DFT results

crystal & space group & system & method & remark & result \\
\hline
HfZrO$_{4}$ & Pc & $\mathrm{Mn_{Hf}}$, ordered phase of the alloy, minimum-energy defect configuration at each q & DD-r2SCAN & the supercell may bias an open shell's anisotropy; not checked against measurements & lowest principal elastic dipole moment at charge -1 and E$_{F}$ = E$_{v}$ (positive sign: defect expands the lattice) -7.7 eV; second-largest principal value of the elastic dipole tensor P$_{ij}$ at q = -1 with the Fermi level at the valence band edge (positive sign for expansion) -4.1 eV; largest principal elastic dipole component, q = -1, Fermi level referenced to and set at the VBM (positive sign for lattice dilation) 4.0 eV \\
1H-MoSe$_{2}$ monolayer, free-standing, with one top-side Se point vacancy and one Ir atom & - & - & HSE06+rVV10 on r2SCAN+rVV10 geometries & the same calculation in r2SCAN+rVV10 missed its lab check & E$_{ads}$ at the most favorable site, referenced to the isolated atom, positive for binding 5.65 eV; transition-state energy relative to the isolated atom, for passage through the sheet -2.44 eV; energy change from an adatom on the pristine sheet to the most stable site -2.84 eV; energy of the penetration transition state referenced to the adatom on the pristine sheet 0.36 eV \\
bare NiAl (110) substrate & - & surface Al atom (bonded to 6 Ni and 4 Al, and to N of the adsorbate; 0.1 Å above the adsorbate-free surface's top heavy atom; one of 2 alike) beside intact adsorbed NH, surface coverage 1.08 nm⁻² & PBEsol ΔSCF on r2SCAN+rVV10 geometries & its lab check passed, but had no case like this & binding energy offset of the aluminum 2p3/2 photoemission peak from the substrate's own peak 0.17 eV \\
Be-doped rocksalt Al$_{0.67}$Sc$_{0.33}$N with 6.25% cation substitution and charge-compensating vacancies on 2.08% of the nitrogen sites & - & cell and ions relaxed to zero stress, single Al$_{29}$Sc$_{16}$Be$_{3}$N$_{47}$ SQS cell & DFT-PBEsol & not checked against measurements & cell length a 4.211 Å \\
CH3CCHC(CH2)O adsorbed on Sc/Si-terminated ScSi(010) (axes c < a < b) & - & - & r2SCAN+rVV10//rev-vdW-DF2 & the same calculation in rev-vdW-DF2 missed its lab check & formation energy relative to CH$_{4}$(g), H$_{2}$O(g) and H$_{2}$(g) 4.32 eV \\
BHOC(CH$_{3}$)(CHC(CH$_{3}$)(O))(a) → BOC(CH$_{3}$)(CHC(CH$_{3}$)(O))(a) + H(a) on rhodium(211) & - & - & r2SCAN+rVV10//rev-vdW-DF2 & not checked against measurements; a bond is so stretched that an adsorbate may be little more than its pieces; the slab's lower magnetic state isn't used & reaction energy for separately adsorbed reactants and products -0.96 eV \\
α-cristobalite SiO$_{2}$(101) with 4.9 Q³ silanols/nm² & - & F atom (in C2H5F4W; bonded to W; accepting an H bond from O; one of 3 alike) of the adsorbed product of the step O-WF5* + BEt3 → O-WEtF4* + BEt2F (earlier: WF6 binds at O-H and loses F as HF), surface coverage 0.61 nm⁻² & HSE06 ΔSCF on r2SCAN+rVV10 geometries & not checked against measurements; the product may have lower forms & E$_{B}$(F 1s) − E$_{B}$(F 1s, F bonded to W in WF$_{6}$ gas) -2.13 eV \\
YF$_{3}$ surface with (010) orientation & - & ligand transfer F* + SiHCl(CH3)2 → Cl* + SiHF(CH3)2, which hands Cl to a top Y atom (originally bonded to 8 F), 1.66 nm² slab cell & r2SCAN+rVV10 & - & Cl-Y distance of the newly formed bond in the product 2.73 Å \\
one Zr atom on a free-standing octahedral (1T) HfS$_{2}$ monolayer missing one S atom from the upper face and a nearest S atom from the lower face & - & - & RPBE on r2SCAN+rVV10 geometries & not checked against measurements; a trap on the path costs more to leave & activation energy for penetration of the sheet from the site where it lands 1.70 eV \\
Zn-Si co-doped wurtzite AlN with 8.33% Zn and 8.33% Si on the cation sites & - & (0001) thin film under -3% biaxial strain, one quasirandom Al$_{40}$Zn$_{4}$Si$_{4}$N$_{48}$ supercell, monodomain state & DFT-PBEsol & the same calculation in r2SCAN+rVV10 missed its lab check & effective piezoelectric coefficient d$_{33}$,f of a clamped film along the film normal 2.24 pm/V \\
a single Au adatom on two layers of pseudomorphic Au on Ru(0001) & - & - & transition-state theory on RPBE & not checked against measurements; the adatom is metastable, as it's lower once it enters or rearranges the surface; the added element's arrangement is assumed; the prefactor is assumed, and may be tenfold off & jump rate per path along the easiest diffusion direction at 25 °C 2.3e+10 s⁻¹; jump rate per path along the easiest diffusion direction at 100 °C 8.8e+10 s⁻¹; jump rate per path along the easiest diffusion direction at 250 °C 4.5e+11 s⁻¹ \\
amorphous oxide of In and Zn in the atomic ratio 5:1 & - & O atom (bonded to 4 In at 2.10 to 2.29 Å), no defects, quench #1 & r2SCAN with semicore states & such values missed their lab check; a learned potential made the glass & C_Q(¹⁷O) -2.00 MHz \\
isolated neutral Si–Cu atom pair & - & putative electronic ground state & scalar-relativistic r2SCAN & - & highest occupied molecular orbital (HOMO) energy at r = 0.5 Å -6.69 eV; highest occupied molecular orbital (HOMO) energy at r = 0.6 Å -6.58 eV; highest occupied molecular orbital (HOMO) energy at r = 0.7 Å -5.92 eV; highest occupied molecular orbital (HOMO) energy at r = 0.8 Å -5.63 eV; highest occupied molecular orbital (HOMO) energy at r = 0.9 Å -5.63 eV; highest occupied molecular orbital (HOMO) energy at r = 1 Å -5.74 eV \\
4H-SiC & P63mc & Ni on Si's site, 4H polytype, charge -2, spin 1, on the hexagonal site of Si, about C3v symmetry, nucleus: Si with 4 C at 1.83 to 1.91 Å, 3.06 Å from the atom with the most spin, mean of 6 alike & r2SCAN on HSE06 geometries & the isotropic part lacks core polarization & Fermi-contact hyperfine coupling a for silicon-29 -0.23 MHz; b(²⁹Si) (A∥ = a + 2b) 0.33 MHz \\
HfO$_{2}$(001) (monoclinic phase, bare surface) & - & etch step *Hf + *OH + HF(g) → *Hf-F + H2O(g) (HF turning OH into H2O; once the site has reacted with 1 HF), 1.06 nm² slab cell & HSE06-D3(BJ)//r2SCAN+rVV10 & not checked against measurements; a better way to the gas may need less; a lower path may exist; the surface is metastable, as it has a lower form & overall barrier including desorption (largest rise from any state to a later one) 1.88 eV \\
gaseous CuCl(py) & - & name: chloro(pyridine)copper & ωB97M-V without VV10//ωB97X-D3(BJ) & - & μ 10.73 D \\
an O vacancy near the interface of amorphous Al2O3 on β-Ga2O3(-201) & - & 0.7 Å into the amorphous Al2O3 from interface 2, at a site bonded to 2 Al + 2 Ga & HISS & one site in one model; shallow levels aren't counted; a lower structure may be missing & stable charge with the Fermi level at the VBM of β-Ga2O3 2 e; stable charge with the Fermi level at the CBM of β-Ga2O3 0.00 e \\
anatase TiO2 with 1 Y for Ti and 1 interstitial H in 8 formula units & - & lowest arrangement found, stress-free, space group P1, the ideal anatase cell's axes a ≤ b & DFT-PBEsol & the same calculation in PBEsol on the r2SCAN+rVV10 structure missed its lab check & ε$_{∞}$,aa 5.91; relative permittivity at optical frequencies for E ∥ b 6.22; optical permittivity ε$_{∞}$ along c 5.63 \\
Si substituting for Ni at the coincidence interface of NiAl(110) with two sheets of graphene & - & one solute atom per 1.04 nm², matched at 9:20 surface cells, rotated by 30°, graphene strained by 0.8% and -1.2% & r2SCAN+rVV10 & not checked against measurements; an idealized interface, with no sites tried inside the graphene; a lower, rearranged form isn't counted & segregation energy at the most stable site, relative to a substitutional site in bulk NiAl (negative = favorable segregation) -1.43 eV \\
SiHCl$_{2}$* -> SiCl$_{2}$* + H* on IrSi(011) with Si termination, in the b < a < c setting & - & - & harmonic transition-state theory on r2SCAN+rVV10//rev-vdW-DF2 & the same calculation in rev-vdW-DF2 missed its lab check on barriers; a lower path, on which other bonds change too, may exist & base-10 logarithm of the forward reaction rate constant in s⁻¹ at 200 °C 8.2; base-10 logarithm of the forward reaction rate constant in s⁻¹ at 300 °C 9.1; base-10 logarithm of the forward reaction rate constant in s⁻¹ at 400 °C 9.7; log10 of the backward rate constant in site⁻¹ s⁻¹ at 300 °C and unit coverages 5.6 \\
Si–O bond cleavage in Si(OH)$_{3}$-OTi(OH)$_{3}$ (titanium silicate cluster model) by HF with H$_{3}$O⁺ in aqueous solution & - & with 3 extra water molecules treated explicitly, 1 mol L⁻¹ preassembled etchant, via an associative pathway & LC-ωPBE-D3(BJ)/SMD//B3LYP-D4 & this method missed its lab check; the metal has fewer neighbors than in many solids, so may react far more easily than its film; the metal may hold too few waters; forms with a further bridge, which can be much lower, were left out & Gibbs free energy barrier at 25 °C (largest rise from the reactants or any preceding minimum) 46.4 kJ/mol; log10 of the per-bond transition state theory rate in s⁻¹ at 25 °C with 1 M preformed etchant complex 4.7 \\
HfO$_{2}$ in the tetragonal P42/nmc structure with Al replacing 6.25% of the cations and F replacing 3.12% of the anions & - & cell and ions relaxed to zero stress, single Hf$_{30}$Al$_{2}$O$_{62}$F$_{2}$ SQS cell & r2SCAN+rVV10 & - & effective coordination number (ECN) of F 1.8; average bond length l$_{av}$ of F 2.052 Å \\
tetragonal (P42/nmc) Hf0.5Zr0.5O2 with La on 6.25% of the cation sites and compensating vacancies on 1.56% of the O sites & - & clamped to the polar phase's (001) plane at -1% biaxial strain, in its own lowest orientation, one quasi-random Hf15Zr15La2O63 cell & r2SCAN+rVV10 & not checked against measurements & min(a$_{pc}$, b$_{pc}$, c$_{pc}$) 5.015 Å; intermediate edge length of the pseudocubic cell 5.132 Å; long-axis lattice parameter of the pseudocubic cell 5.228 Å \\
cubic GaAs & - & $\mathrm{Sc_{Ga}}$, charge q = 0, n$_{def}$ = 1×10²⁰ cm⁻³ & HSE06 (partly with r2SCAN force constants) + T-matrix and Boltzmann transport & the same calculation in r2SCAN missed its lab check; from a small supercell, whose images affect the defect strongly & avg. phonon-defect scattering rate (ΔM only, f = 0.5 THz) 0.0013 ns⁻¹; avg. phonon-defect scattering rate (ΔM only, f = 1 THz) 0.024 ns⁻¹; avg. phonon-defect scattering rate (ΔM only, f = 1.5 THz) 0.17 ns⁻¹; avg. phonon-defect scattering rate (ΔM only, f = 2 THz) 1.2 ns⁻¹; avg. phonon-defect scattering rate (ΔM only, f = 3 THz) 7.3 ns⁻¹; avg. phonon-defect scattering rate (ΔM only, f = 4 THz) 1.2 ns⁻¹ \\